First-principles data

At the DFT (r2SCAN) level, Ca3Pd15Bi2 (P-6m2, #187) shows a shear modulus G of 35 GPa and a tensile modulus of 96 GPa. At the r²SCAN+U level, Ca2Mo3O8 (P-1, #2) shows a shear modulus G of 48 GPa and a tensile modulus of 129 GPa. At the DFT (r2SCAN) level, Tl2CdO2 (P-3m1) shows a shear modulus G of 17 GPa and a tensile modulus of 44 GPa. At the DFT (r2SCAN) level, PbMg3Ti4O12 (R-3, #148) shows a shear modulus G of 38 GPa and a tensile modulus of 93 GPa. At the DFT (r2SCAN) level, Ba2Ti3VAs4O2 (Cmmm, #65) shows a shear modulus G of 48 GPa and a tensile modulus of 120 GPa. According to r²SCAN+U, TlFe(BO3)2 (R-3, #148) has a shear modulus G of 69 GPa and a tensile modulus of 182 GPa. According to DFT (r2SCAN), Mg2WPt9 (P4/mmm, #123) has a shear modulus G of 100 GPa and a tensile modulus of 263 GPa. At the DFT (r2SCAN) level, La2Po2O7 (Fd-3m, #227) shows a shear modulus G of 67 GPa and a tensile modulus of 172 GPa. At the DFT (r2SCAN) level, CuNbO4 (P2/c, #13) shows a shear modulus G of 78 GPa and a tensile modulus of 206 GPa. According to DFT (r2SCAN), ZnSc4Hf(AsO4)6 (Imm2, #44) has a shear modulus G of 70 GPa and a tensile modulus of 185 GPa. At the DFT (r2SCAN) level, MnRh2Zn (Fm-3m, #225) shows a shear modulus G of 83 GPa and a tensile modulus of 218 GPa. According to DFT (r2SCAN), Zr3Ta2Sn3 (P63/mcm) has a shear modulus G of 25 GPa and a tensile modulus of 71 GPa. According to DFT (r2SCAN), Na2TlInS4 (P2/m, #10) has a shear modulus G of 27 GPa and a tensile modulus of 68 GPa. At the r²SCAN+U level, La2MnHfO6 (P2_1/c, #14) shows a shear modulus G of 65 GPa and a tensile modulus of 171 GPa. According to DFT (r2SCAN), Nd2MoTe4O14 (P-1, #2) has a shear modulus G of 22 GPa and a tensile modulus of 57 GPa. At the DFT (r2SCAN) level, Pt3In5 (R-3m, #166) shows a shear modulus G of 28 GPa and a tensile modulus of 78 GPa. According to r²SCAN+D4, LiB28N28 (P-1, #2) has a shear modulus G of 100 GPa and a tensile modulus of 245 GPa. At the DFT (r2SCAN) level, Y5Os3 (P4/ncc, #130) shows a shear modulus G of 37 GPa and a tensile modulus of 98 GPa. According to r²SCAN+rVV10, In2SeS2 (Cc, #9) has a shear modulus G of 15 GPa and a tensile modulus of 37 GPa. According to DFT (r2SCAN), Li2TiN2 (I41/acd) has a shear modulus G of 41 GPa and a tensile modulus of 107 GPa. According to r²SCAN+rVV10, CsAsSeS5 (Pnma, #62) has a shear modulus G of 4 GPa and a tensile modulus of 10 GPa. At the DFT (r2SCAN) level, Co3Cu5In16 (P4/mmm, #123) shows a shear modulus G of 35 GPa and a tensile modulus of 90 GPa. According to DFT (r2SCAN), Rh2GeAs (Pmn2_1, #31) has a shear modulus G of 84 GPa and a tensile modulus of 219 GPa. According to DFT (r2SCAN), MnOs2 (P2/m, #10) has a shear modulus G of 162 GPa and a tensile modulus of 403 GPa.